Calculated properties

When a defect pair of Zr substituting for Al and an interstitial H atom in wurtzite AlN (space group P6_3mc, hexagonal) (charge +1, spin 1/2, about Cs symmetry, nucleus: Al with 4 N at 1.88 to 1.90 Å, 3.92 Å from the atom with the most spin, mean of 2 alike) is calculated with PBEsol on HSE06 geometries (remark: this charge is never the stable one; the sign means little, as η is near 1), the quadrupole coupling eQVzz/h of ²⁷Al is 1.94 MHz.